First-principles data

With r2SCAN+rVV10, we obtain for monoclinic KRbLaYTe$_{2}$S$_{2}$ (space group No. 10) (remark: doubtful: the cell and its end members may not have kept one structure) a ΔE$_{mix}$ vs. P2/m KRbLaYTe$_{4}$ and P2/m KRbLaYS$_{4}$ of 45.48 meV per atom.